Calculated properties

PBEsol run on ordered Ge1.5Si1.5N4 in R-3m finished: static ε_r = 13.3
SCAN run on Au4AsP5 in Cm (remark: doubtful: it includes the strain energy of another functional's geometry) finished: ΔE_mix vs. C2/m Au2P3 and C2/m Au2As3 = -12.42 meV per atom
PBEsol run on ordered In0.5Al0.5Bi(010) surface in Amm2, 9.1 Å thick finished: E_vac − E_F = 4.34 eV
r²SCAN run on Cs5Rb6NaO12 in Pmm2 finished: average electron effective mass = 0.90 mₑ
LDA run on rock-salt NaBr in Fm-3m, neutral Br vacancy, 32-atom cell, Na-rich (remark: doubtful: it includes the strain energy of another functional's geometry) finished: E_form = 0.98 eV
PBE+D3(BJ) run on BiSbTe3 in R3m, 2D sheet, 2-layer (remark: doubtful) finished: EA = 4.38 eV
PBE run on ordered CoAl0.25Ga0.75 in Im-3m finished: speed of sound (longitudinal, polycrystalline) = 5.834 km s⁻¹, transverse wave speed c_T in a polycrystalline solid = 3.047 km s⁻¹, Debye temperature from elastic wave velocities = 445.0 K
LDA run on In2Al3As5 in C2 finished: average electron effective mass = 0.07 mₑ
PET-OMAD-S (machine-learned potential) run on ε-Ti2N(001) surface, 4.5 Å thick finished: surface formation energy = 2.74 J m-2
PBEsol run on rock-salt ZnO in Fm-3m finished: cell length a = 4.266 Å, theoretical density = 6.963 g cm⁻³, average nearest-neighbor distance = 2.133 Å, average distance d_avg from O to the 6 nearest atoms = 2.133 Å [observed: a = 4.27 Å (rock salt, 298 K, high-pressure phase, extrapolated to zero pressure, high-pressure X-ray diffraction), density = 6.91 g/cm³ (rock salt)]
PET-OMat-S+D3(BJ) (machine-learned potential) run on InAlS3 in R3c finished: K_0 = 86 GPa
PBE run on Sc4InGa in P-6m2 finished: softest optical mode frequency at q = 0 (negative if unstable) = 78.88 1/cm
HSE06 run on GeO2, (001) surface slab, ca. 9 Å thick, outermost oxygen exchanged for selenium finished: calculated direct band gap = 2.349 eV
PBEsol run on ordered AlAs0.75P0.25 in P-43m finished: empirical-model Hv = 6.179 GPa, speed of sound (longitudinal, polycrystalline) = 6.203 km s⁻¹, transverse wave speed c_T in a polycrystalline solid = 3.475 km s⁻¹, Debye temperature from elastic wave velocities = 409.2 K
SCAN run on ordered BiSbS1.5TeSe0.5 in Cm, 2D sheet, layer count 1 finished: calculated direct band gap = 0.898 eV
PBEsol run on Ti2InC in P63/mmc, (11-20) surface, 4.7 Å film finished: DOS within ~0.2 eV of E_F = 0.857 states/eV per atom
GFN1-xTB (tight binding) run on ordered Si0.625Ge0.375 in P-43m finished: transverse wave speed c_T in a polycrystalline solid = 3.539 km s⁻¹, Debye temperature from elastic wave velocities = 413.8 K
PET-MAD-S 1.6 (machine-learned potential) run on Ti2SnN3Br in P4/mmm, neutral N vacancy (5-fold site), 28-site supercell, all Δμ = 0 relative to the elemental phases finished: E_form = 2.88 eV
SevenNet-0 (machine-learned potential) run on GeSiN2O in P21, neutral Si vacancy, 30-site supercell, all Δμ = 0 relative to the elemental phases finished: E_form = 12.25 eV
PBEsol run on TiW3Ge8 in Pm finished: heat of formation = -0.13 eV/atom
PBE run on ordered K0.5Na0.5Ta0.5Nb0.5O3 in Pmmm finished: theoretical density = 5.596 g cm⁻³, average nearest-neighbor distance = 2.165 Å, cell length a = 4.001 Å, unit-cell parameter b = 5.659 Å, unit-cell parameter c = 5.661 Å, average distance d_avg from Na to the 12 nearest atoms = 2.821 Å
PET-OMat-S (machine-learned potential) run on ordered In0.5Al0.375Ga0.125P0.5As0.5 in P1 finished: G_VRH = 34.59 GPa, aggregate Young's modulus Y (VRH) = 87.54 GPa, Γ-point frequency of the computational cell's topmost phonon branch = 392.3 1/cm, ΔE_mix vs. I212121 InGaPAs and I212121 InAlPAs = 0.370 meV per atom, Poisson's ratio (Hill) = 0.266, empirical-model Hv = 5.222 GPa
HSE06+D3(BJ) run on MgZnO2 in R-3m, (10-10) surface, 5.2 Å film finished: VBM depth below vacuum = 4.77 eV
r²SCAN run on W4Mo3(110) surface in I4/mmm, 4.4 Å thick finished: surface formation energy = 3.17 J m-2